Calculated properties

With DFT-HSE06, we obtain for As2Ga5InP4 (space group P3m1) a formation energy per atom of -0.4 eV/atom.